Simulation summary

When a surface Si atom (bonded to 3 N, and to O of the adsorbate; 0.2 Å below the adsorbate-free surface's top heavy atom) beside reacted AlMe2(OiPr) (split into Al (on N), 2 × CH3 (on Si) and C3H7O (on Si)) on bare β-Si3N4(0001) (coverage 0.67 per nm²) is calculated with r²SCAN on r²SCAN+rVV10 geometries (remark: the surface is metastable, as it has a lower form; other products may be lower), the Si Bader charge (ground state) is 3.10 e and the Bader charge of Si with the core hole (hole charge included) is 3.07 e.